Simulation summary

orthorhombic SiS2 (Ibam) / r2SCAN+rVV10 / 44 component of the elastic stiffness tensor in Voigt notation: 6.1 GPa / 55 component of the elastic stiffness tensor in Voigt notation: 1.1 GPa / 66 component of the elastic stiffness tensor in Voigt notation: 11.0 GPa
Mg3Pd7Si4 (C2/m) / r2SCAN / lightness (L*): 81 / redness (a*): 0.00 / CIELAB b* (+ yellow, − blue): 7 / C*: 7
SrMn2(P2O7)2 (P-1) / r2SCAN+U / mh* (5° from a): 6.7 m_e
Ba2Zn2Al3 (C2/m) / r2SCAN / Ba 5d partial density of states at the Fermi level per eV per Ba atom: 0.86 / Zn 3d partial density of states at the Fermi level per eV per Zn atom: 0.010 / Al 3p partial density of states at the Fermi level per eV per Al atom: 0.51
Ba2Bi2O2S3 (C2/m) / r2SCAN+rVV10 / 11 component of the elastic stiffness tensor in Voigt notation: 76.8 GPa / 12 component of the elastic stiffness tensor in Voigt notation: 41.1 GPa / 13 component of the elastic stiffness tensor in Voigt notation: 29.1 GPa / 22 component of the elastic stiffness tensor in Voigt notation: 105 GPa / 23 component of the elastic stiffness tensor in Voigt notation: 22.8 GPa / 33 component of the elastic stiffness tensor in Voigt notation: 82.4 GPa
Ca2Rh2B (C2/c) / r2SCAN / mean atomic volume: 18 A^3/atom
BaYCuS3 (Cmcm) / r2SCAN shifted to the HSE06 gap / long-wavelength limit of the optical refractive index n∞: 2.40 / clamped-ion dielectric permittivity ε(∞): 5.77 / refractive index at 589 nm: 2.54 / optical birefringence (λ → ∞): 0.074 / birefringence at a wavelength of 589 nm: 0.084 / E_onset (direct absorption, α = 1/μm): 2.75 eV
Ag7Zn5In (Imm2) / r2SCAN / bare plasma frequency ωpl: 5.80 eV / √⟨v_F²⟩: 9.25 ×10⁵ m/s / product of resistivity and mean free path: 14.0 ×10⁻¹⁶ Ω m² / minimum plasma frequency: 5.62 eV / plasma frequency along the direction where it is highest: 6.10 eV / best-axis ρλ: 12.9 ×10⁻¹⁶ Ω m²